With LAK on r2SCAN geometries, we obtain for an O atom (bonded to 1 In, 1 Ga and 1 Zn; 2.84 Å from the defect) at an O vacancy holding one H (charge -1; as H on metal; the missing O was bonded to 2 In, 1 Ga and 1 Zn; nearest metals In at 1.6 Å, In at 2.0 Å, Zn at 2.2 Å, Ga at 3.3 Å and Ga at 3.4 Å) in amorphous InGaZnO4 (remark: such values missed their lab check; a learned potential made the glass; metals trap two of the electrons, and in HSE06 such forms are almost never as stable as charge +1) a ¹⁷O QCC (C_Q) of 3.82 MHz.